{"formula": "TiN(111), with a full layer of O in the places of the next N, and H on one O in three versus amorphous Si3N4 with 4.3 NH2 and 4.3 NH per nm²", "case": "initial uptake of bis(acetylacetonato)dioxomolybdenum with no inhibitor, precursor at 10 Pa", "xc": "transition-state theory on optB88-vdW//r2SCAN+rVV10 (no better than guessing on published processes)", "remark": "r2SCAN+rVV10 missed its lab check on sticking probabilities; first steps on ideal surfaces, not a film's selectivity; one patch of a glass that a learned potential made; the slab has a lower form; this approach missed its lab check on selectivity; uptake on Si3N4 may be too low; uptake on oxidised TiN may be too low", "log10 of the uptake rate ratio, surface-oxidized TiN versus Si₃N₄, 150 °C": 0.1, "log10 of the uptake rate ratio, surface-oxidized TiN versus Si₃N₄, 350 °C": -4.4}